DFT results

Ta(110) on Al-ended LiAlO2(101) (γ-LiAlO2 structure)
functional: r2SCAN+rVV10
equilibrium interface separation d_eq: 1.94 Å

YPO4(100) [I41/amd] on top of ScVO4(100) [I41/amd]
functional: r2SCAN+rVV10
work of interfacial separation: 1.77 J m-2
shortest film–substrate distance: 2.18 Å
interfacial dipole energy: -0.297 eV

Ge2ON2(110) [Cmc21] on top of 4H SiC(11-20)
functional: r2SCAN+rVV10 with HSE06 band edges
valence band offset of Ge2ON2 with respect to SiC: -2.12 eV
conduction band offset of Ge2ON2 with respect to SiC: -0.803 eV

HfSiS(001) [P4/nmm] on top of Ta2Se3(10-1) [P21/m]
functional: r2SCAN+rVV10
work of interfacial separation: 0.330 J m-2
shortest film–substrate distance: 3.36 Å
Φ(HfSiS) − Φ(Ta2Se3): 0.196 eV

NiCoSi4 [R-3m]
functional: r2SCAN
shear elastic modulus: 89 GPa
E-modulus: 230 GPa

BaF2(111) [Fm-3m] on top of LaAlO3(01-12) [R-3c], lattice match 3
functional: r2SCAN+rVV10
shortest film–substrate distance: 2.08 Å

RuO2(100) [P42/mnm]/Ca3WO6(010) [P21/c] Schottky contact
functional: r2SCAN+rVV10 with HSE06 band edges
remark: this method failed a lab check: a barrier's change between two metals on one substrate
n-type Schottky barrier height: 1.73 eV
p-type Schottky barrier height: 2.89 eV

Au(110) [Fm-3m] on top of BeTe(110) [F-43m]
functional: r2SCAN+rVV10
remark: this method failed a lab check: work of separation
work of interfacial separation: 0.975 J m-2

SnO(001) [P4/nmm] on top of SrTiO3(100) [Pm-3m]
functional: r2SCAN+rVV10 with HSE06 band edges
valence band offset of SnO with respect to SrTiO3: 1.80 eV
conduction band offset of SnO with respect to SrTiO3: -1.29 eV

MgTi2O4 [P41212]
functional: HSE06
calculated direct gap E_g^dir: 1.89 eV

KF(100) [Fm-3m] on top of AlP(110) [F-43m]
functional: r2SCAN+rVV10 with HSE06 band edges
valence band offset of KF with respect to AlP: -4.80 eV
conduction band offset of KF with respect to AlP: 1.34 eV

BaS(100) [Fm-3m] on top of Si2CN4(100) [Aea2]
functional: r2SCAN+rVV10
work of interfacial separation: 1.07 J m-2
shortest film–substrate distance: 2.21 Å
interfacial dipole energy: -2.62 eV

Ti7Ga4O20 [C2/m]
functional: r2SCAN
shear elastic modulus: 95 GPa
E-modulus: 246 GPa

In0.25Al0.75As0.4375Sb0.5625/In0.0625Al0.625Ga0.3125As0.1875Sb0.8125, coherently strained to (001)-oriented In0.0625Al0.625Ga0.3125As0.1875Sb0.8125
functional: HSE06 + spin-orbit coupling
conduction band offset of In0.0625Al0.625Ga0.3125As0.1875Sb0.8125 with respect to In0.25Al0.75As0.4375Sb0.5625: 0.145 eV
valence band offset of In0.25Al0.75As0.4375Sb0.5625 with respect to In0.0625Al0.625Ga0.3125As0.1875Sb0.8125: -0.197 eV
calculated bandgap of In0.25Al0.75As0.4375Sb0.5625: 1.42 eV
calculated bandgap of In0.0625Al0.625Ga0.3125As0.1875Sb0.8125: 1.37 eV

BN(0001) [P63/mmc] on top of YCuS2(100) [Pnma]
functional: r2SCAN+rVV10
work of interfacial separation: 0.254 J m-2
shortest film–substrate distance: 3.40 Å
interfacial dipole energy: -0.136 eV

Laves phase Ni3Ti2Si
functional: r2SCAN
maximum magnetic moment on an individual atom: 0.57 Bohr magnetons
net magnetization: 0.26 T
magnitude of the spin polarisation P at the Fermi energy: 42 %
energy change from FM to the most stable non-FM ordering: 5 meV per magnetic atom

Au(111) [Fm-3m] on top of BaS(100) [Fm-3m], lattice match 2
functional: r2SCAN+rVV10
remark: this method failed a lab check: work of separation
work of interfacial separation: 0.814 J m-2

In(101) [I4/mmm] on top of Mg4Ta2O9(0001) [P-3c1]
functional: r2SCAN+rVV10
shortest film–substrate distance: 2.40 Å
interfacial dipole energy: 0.971 eV

Ru(0001) in contact with Y2SiO5(−111)
functional: r2SCAN+rVV10 with HSE06 band edges
n-type Schottky barrier height: 2.94 eV

SrF2(111) [Fm-3m] on top of Ba2ZrS4(001) [I4/mmm]
functional: r2SCAN+rVV10
work of interfacial separation: 0.497 J m-2
shortest film–substrate distance: 2.63 Å
interfacial dipole energy: 0.0301 eV

ZrS2/HfS2 heterobilayer
functional: r2SCAN+rVV10
interlayer binding energy per unit area: 13.7 meV/Å^2
interface spacing: 3.30 Å
interface dipole potential step: 0.0243 eV

Yb3Si5 on InAlP2(110)
functional: r2SCAN with HSE06 band edges
remark: this method failed a lab check: a barrier's change between two contacts on one III–V crystal; this method failed a lab check: a barrier's change between two nitrides or other such compounds on Si or Ge
n-type Schottky barrier height: 0.981 eV
p-type Schottky barrier height: 1.25 eV

CaO(100) [Fm-3m] on top of CaGeN2(001) [I-42d]
functional: r2SCAN+rVV10 with HSE06 band edges
valence band offset of CaO with respect to CaGeN2: -1.29 eV
conduction band offset of CaO with respect to CaGeN2: 0.0167 eV

Ti2AlC(0001) [P63/mmc] on top of Zr2N2S(0001) [P63/mmc]
functional: r2SCAN+rVV10
remark: this method failed a lab check: work of separation
work of interfacial separation: 3.64 J m-2